DFT results

| Formula | System | Theory | Remark | Result |
|---|---|---|---|---|
| densified SiO2 glass | one CO2 molecule, at the bottleneck of one simulation cell, in a ring of 10 Si and 10 O, centered 1.97 Å from the nearest atom of the unperturbed glass, shortest O–O contact 2.47 Å | transition-state theory on r2SCAN+rVV10 | not checked against measurements; the glass is a bond-switching model; uncertain by an order of magnitude or more; a real film may be far more permeable | base-10 logarithm of the gas permeability of that cell in mol/(m·s·Pa) at 25 °C in the dilute limit -46.9; base-10 logarithm of the gas permeability of that cell in mol/(m·s·Pa) at 200 °C in the dilute limit -35.6; base-10 logarithm of the gas permeability of that cell in mol/(m·s·Pa) at 400 °C in the dilute limit -29.8; base-10 logarithm of the gas permeability of that cell in mol/(m·s·Pa) at 900 °C in the dilute limit -23.8 |
| gas-phase ion-pair formation e⁻ + dmp → (CH3)2NCH2CHCH2⁺ + H⁻ + e⁻ | parent molecule: 3-dimethylaminopropyl radical | ωB97M-V//ωB97X-D3(BJ) | not checked against measurements | thermochemical threshold Eth(0 K) 8.30 eV |
| bare Ru(0001) | FC6H4NH2 adsorbed, 1.01 nm² cell | rev-vdW-DF2//r2SCAN+rVV10 | this method missed its lab check on desorption | molecular ΔE_ads (negative for binding) -2.90 eV |
| Si0.5Ge0.5(100)(2×1) with two F per dimer (one on each atom) | etch step (*GeF)(*Si)2SiF + HF(g) → (*GeF)(*Si)SiF2 + *SiH (HF breaking the Si-Si back bond), reacting Si initially bonded to F (1.60 Å), Si (2.35 Å), Si (2.36 Å) and Ge (2.47 Å), breaking the 2.36 Å bond, cell area 1.22 nm² | transition-state theory on HSE06-D3(BJ)//r2SCAN+rVV10 with a ωB97M-V cluster correction | r2SCAN+rVV10 missed its lab check on barriers; one random arrangement of the alloy | common logarithm of the rate in s⁻¹ per empty site for crossing the barrier from the gas at 1 Torr and 25 °C -17.8; common logarithm of the rate in s⁻¹ per empty site for crossing the barrier from the gas at 1 Torr and 250 °C -8.8; common logarithm of the rate in s⁻¹ per empty site for crossing the barrier from the gas at 1 Torr and 600 °C -4.0; log10 of the rate constant in s⁻¹ for passage from the adsorbed state through the TS at 25 °C -15.8; log10 of the rate constant in s⁻¹ for passage from the adsorbed state through the TS at 250 °C -3.5; log10 of the rate constant in s⁻¹ for passage from the adsorbed state through the TS at 600 °C 3.0 |